With rev-vdW-DF2, we obtain for CH3CHOH on Cp-precovered Ru(0001) (1.9 Cp/nm²) (periodic surface cell of 1.59 square nanometres) a net Bader charge on the adsorbate of -0.29 e, a work function change on adsorption of -0.13 eV and a highest harmonic wavenumber of the adsorbate of 3417 cm-1.
Calculations on the surface step Rh(acac)3* → Rh(CH3C(O)CHC(CH2)O)(acac)2* + H* on a slab of Rh(211) carrying 1.1 preadsorbed acetylacetonate per nm² (1.78 nm² cell, acac: acetylacetonate) with harmonic transition-state theory on rev-vdW-DF2 (remark: this method missed its lab check on clean surfaces' barriers; the barrier may be too high, as the path starts above the reactants' lowest state; any barrier to entering the layer is left out; may be too fast, as any rise to the separated fragments isn't counted) yield a log10 of the reaction probability per collision from the gas (300 °C, if the layer doesn't block it) of 0.0.
Calculations on the reaction AlCl3(g) → AlCl2* + Cl* (dissociative adsorption) at the two atoms of one dimer (bare Si and bare Si) on otherwise H-passivated 3C-SiC(001)-2×1 (1.52 nm² simulation cell) with rev-vdW-DF2//r²SCAN+rVV10 (remark: r2SCAN+rVV10 missed its lab check on barriers; a higher saddle may lie on the way; the saddle covers only a later part of the step) yield an activation barrier (from the start of the path) of 0.03 eV and a transition-state energy (relative to the separated reactants) of -2.55 eV.
Calculations on an I atom (in H2ISi; bonded to Si) of reacted SiH2I2 (split into ClH2ISi (with Cl from the slab, with no bond to the surface) and I (on Ge)) on Si0.5Ge0.5(100)(2×1) surface with one chlorine atom bonded to each end of every dimer (coverage 0.82 × 10¹⁴ cm⁻²) with r²SCAN+rVV10 (remark: one random arrangement of the alloy; other products may be lower) yield a bond length I-Si of 2.44 Å and a height above the adsorbate-free surface's top heavy atom of 3.5 Å.